Task: estimate the HSE06 on r2SCAN geometries result for an O atom (bonded to 4 Zn; 2.47 Å from the defect) at an O vacancy (charge +2; the missing O was bonded to 1 Ga and 2 Zn; nearest metals Zn at 2.0 Å, Ga at 2.0 Å, Zn at 2.2 Å, Ga at 3.2 Å and Zn at 3.2 Å) in amorphous GaZnO_x (Ga/Zn = 1/2) (remark: such values missed their lab check; a learned potential made the glass; includes a lasting rearrangement of the glass).
Answer: ¹⁷O quadrupole coupling constant (C_Q) 4.61 MHz